| Crystal | Space group | Case | Functional | Remark | Result |
|---|---|---|---|---|---|
| ordered Si₁.₅Ge₀.₅C | I4̄m2, no. 119 | - | PET-MAD-S 1.6 (machine-learned potential) | - | formation energy per atom 0.11 eV/atom |
| WMoS2Se2 | P3m1 | under -1.5% of biaxial strain in the (0001) plane | rVV10 | - | a-axis lattice constant 3.165 Å; c-axis length 13.01 Å |
| LaTiGe2 | Cmcm | (001) surface, 6.2 Å film | GGA-PBEsol | - | density of states within about 0.2 eV of the Fermi energy 1.256 states/eV per atom |
| Mn₂Fe₂Co | Cm, no. 8 | - | GGA-PBEsol | - | a-axis lattice constant 8.067 Å; b-axis length 2.415 Å; c-axis length 5.954 Å; ρ_calc 9.192 g/cm^3; ⟨dNN⟩ 2.413 Å; β angle of the conventional unit cell 119.1 deg |
| Au₂As₂P | C2/m, no. 12 | - | DFT-LDA | doubtful: it includes the strain energy of another functional's geometry | formation energy referenced to the C2/m phases of Au₂P₃ and Au₂As₃ 65.27 meV atom⁻¹ |
| ZrHf₂CN₂ | C2, no. 5 | - | MACE-MPA-0 (machine-learned potential) | - | cell volume per atom 12.0 Å³/atom |
| BaSrZr2O6 | I-42m | (100) surface, 5.9 Å film | rigid-ion Morse (force field) | - | surface energy 1.78 J/m^2 |
| LaAu2 | P6/mmm | - | PET-OMAD-S (machine-learned potential) | doubtful: it relaxed to a cell whose proportions differ from the given one's by over 8% | cell volume per atom 22.9 Å³/atom |
| MnFeCo2 | Immm | (010) surface, 4.1 Å film | GGA-PBE | - | vacuum work function 4.78 eV |
| wurtzite HgTe | P63mc | neutral Hg vacancy, 36-atom cell, Hg-rich | PET-OMat-S (machine-learned potential) | - | formation enthalpy 1.22 eV |
| HfSiC₂ | R3m, no. 160 | neutral silicon vacancy defect, 28-atom supercell, referenced to the pure elements | GGA-PBEsol | - | formation enthalpy 7.07 eV |
| cubic BP(110) surface | - | film thickness 11.3 Å | GGA-PBEsol | - | VBM depth below vacuum 5.56 eV |